DFT results

one Ir atom on free-standing monolayer 1H-TaS2 with O in place of one S of the upper face / RPBE on rev-vdW-DF2 geometries (remark: not checked against measurements; a trap on the path costs more to leave; from below, a trap on the path costs more to leave) / penetration barrier from above, relative to the landing site: 1.85 eV / crossing barrier from the lower face to the upper face, with the landed adatom as initial state: 2.27 eV
an extra O atom in amorphous W2N, in one cell, at the highest saddle of the easiest endless path, with nearby atoms W 1.94, W 1.97, W 1.99 Å away / r2SCAN (remark: a learned potential made the glass; no mode is imaginary here, as the unstable one also moves the host) / frequency of the lowest of three localized O vibrations with the host held fixed: 232 cm^-1 / O vibrational frequency (host atoms fixed, middle of three modes): 644 cm^-1 / frequency of the highest of three localized O vibrations with the host held fixed: 694 cm^-1
Pca2_1 Hf0.5Zr0.5O2 (001) slab in vacuum (2 cation layers), polar axis c, Hf and Zr in alternate planes, 1×2 cell, with 1 × (O²⁻ added on the positive face and O²⁻ taken off on the negative face) per 53 Å² cell, faces named by its polarization as cut / r2SCAN+rVV10 (remark: not checked against measurements; the film left that phase as it relaxed, and what it became depends on the search) / interlayer relaxation between cation layers 1 and 2 relative to the bulk (numbered from the positive polar surface): -10.5 %
isolated neutral Sc–Mo atom pair, lowest state found, φ defined by V(r) = (Z_1Z_2e²/4πε_0r)φ(r) / scalar-relativistic r2SCAN (remark: not checked against measurements) / V(r)/[Z₁Z₂e²/(4πε₀r)] at a separation of 2 Å: -0.000224
amorphous In-Ga-Zn-O (In:Ga:Zn = 1:3:2), O vacancy holding one H (charge 0; as H on metal; the missing O was bonded to 2 Ga and 1 Zn; nearest metals Ga at 1.7 Å, Zn at 2.0 Å, Ga at 2.8 Å, Ga at 3.3 Å and Ga at 3.3 Å) / HSE06 on r2SCAN geometries (remark: not checked against measurements; a learned potential made the glass; it may ionize in a larger cell; this form is never the stable one in HSE06) / standard deviation of the full EPR spectrum due to In, Ga and H hyperfine splittings: 83.1 mT / root-mean-square width of the entire electron spin resonance spectrum arising from indium, gallium and hydrogen hyperfine interactions (neglecting the nucleus that broadens it most): 27.1 mT / spin delocalization (participation ratio, fraction of the ~170-atom cell): 0.033
orthorhombic HfO2 (Pca2_1), Al_Hf defect, charge +1, spin 1, about C1 symmetry, nucleus: Al with 6 O at 1.92 to 2.02 Å, part of the defect, 1.96 Å from the atom with the most spin / HSE06 (remark: a lower, rearranged state exists; the electron may be partly the host's own; the isotropic part lacks core polarization) / ²⁷Al isotropic hyperfine coupling constant: -20.5 MHz / ²⁷Al anisotropic hyperfine constant b (A∥ = a + 2b): -0.45 MHz
wurtzite Ga0.75Sc0.25N with O on 6.25% of the anion sites and compensating vacancies on 2.08% of the cation sites, stress-free, one quasi-random Ga35Sc12N45O3 cell, uniform polarization reversal through the layered hexagonal structure / r2SCAN+rVV10 (remark: not checked against measurements) / energy barrier to polarisation reversal, ΔE_b: 243.8 meV per formula unit / energy of the switched state relative to the initial state, with the dopant sites unchanged: 10.8 meV per formula unit
B3-type Al0.75Sc0.25N:Ge with cation-site occupancies of 18.8% Ge and 6.25% compensating vacancies, zero stress, one Al24Sc12Ge9N48 special quasirandom structure (SQS) / r2SCAN (remark: not checked against measurements) / a-axis lattice parameter: 4.497 angstrom
reaction of the Ta2O5 model cluster TaO(OH)2-OTaO(OH)2 with HF2⁻ and NH4⁺ in water that breaks the Ta–O bond, via initial addition of the incoming ligand to the metal, 1 M etchant as a preformed complex, 3 added explicit waters / LC-ωPBE-D3(BJ)/SMD//B3LYP-D4 (remark: this method missed its lab check; rough, as its top isn't a saddle; the metal has fewer neighbors than in many solids, so may react far more easily than its film; the metal may hold too few waters; ωB97M-V's barriers on metals are below measured ones; forms with a further bridge, which can be much lower, were left out) / free energy of activation ΔG_act (25 °C, max. rise from reactants or any prior minimum): 70.0 kJ mol⁻¹ / log10 of the per-bond transition state theory rate in s⁻¹ at 25 °C with 1 M preformed etchant complex: 0.5
H2SO4 attack on a Ge(OH)3-OGe(OH)3 cluster representing GeO2 with Ge–O bond rupture in aqueous medium, extra explicit H2O: 3, etchant: 1 mol/L, preassociated, mechanism: associative / ωB97M-V/C-PCM//B3LYP-D4 (remark: this method missed its lab check) / free energy of activation ΔG_act (25 °C, max. rise from reactants or any prior minimum): 34.3 kJ mol⁻¹ / log10 of the per-bond transition state theory rate in s⁻¹ at 25 °C with 1 M preformed etchant complex: 6.8
cubic Al (Fm-3m), Ti_Al + N_i defect complex, cell with 108 lattice sites, defect–defect distance 1.92 Å, 3 bridging host atoms, N 3-fold coordinated to Al / RPBE on rescaled r2SCAN geometries (remark: not checked against measurements; takes r2SCAN's k-mesh correction, which is too large for this functional; the interaction reaches far, so further shells and periodic images may matter) / pair binding energy (positive when binding is favorable): -0.120 eV
an O vacancy in amorphous In-Ga-Zn oxide (In:Ga:Zn = 2:1:2), 161-atom sample no. 5 / r2SCAN (remark: a learned potential made the glass; not checked against measurements; the RPA puts such levels lower in energy; corrected for the glass's own relaxation) / (+2/0) charge transition level below the conduction band minimum, between the most stable site of each charge state: -0.61 eV